orthorhombic SiSnGe2O8 in #44
functional: DFT (PBEsol)
formation energy: -1.93 eV per atom

orthorhombic Co3Al2B2 in #65
functional: HSE06 hybrid DFT
formation energy: -0.19 eV per atom

monoclinic Mg3CdRh4Ge2 in #8
functional: WC
remark: doubtful: it includes the strain energy of another functional's geometry
formation energy: -0.45 eV per atom

orthorhombic LiSc2In in #63
functional: r2SCAN meta-GGA
formation energy: -0.31 eV per atom

orthorhombic NbGa in #65
functional: RPA@r2SCAN
formation energy: -0.31 eV per atom

hexagonal Mg2CoAl3 in #194
functional: r2SCAN meta-GGA
formation energy: -0.16 eV per atom

orthorhombic YScB4 in #47, 1 + 1 superlattice
functional: DFT (PBEsol)
formation energy: -0.73 eV per atom

triclinic SrB2SiS6 in #1
functional: DFT (PBEsol)
formation energy: -0.91 eV per atom

orthorhombic Ti3TaNb2W3Al3 in #44
functional: SevenNet-0 (machine-learned potential)
formation energy: -0.25 eV per atom

trigonal MgCd2P2 in #164
functional: HSE06 hybrid DFT
remark: doubtful: it includes the strain energy of another functional's geometry
formation energy: -0.26 eV per atom

cubic MgYPt4 in #216
functional: DFT (PBEsol)
formation energy: -0.90 eV per atom

monoclinic K3TaSe3S in #8
functional: r2SCAN meta-GGA
formation energy: -1.35 eV per atom

tetragonal Ca8AgPd3 in #89
functional: r2SCAN meta-GGA
formation energy: -0.43 eV per atom

cubic AuAl in #221
functional: r2SCAN meta-GGA
formation energy: -0.23 eV per atom
expt.: AuAl (β): formation enthalpy = -77.4 kJ/mol

orthorhombic Sr2IrRhN2 in #47
functional: HSE06 hybrid DFT
remark: doubtful: it includes the strain energy of another functional's geometry
formation energy: -0.56 eV per atom

Mg2HgZn3S6 in P3m1
functional: DFT-LDA
formation energy: -0.98 eV per atom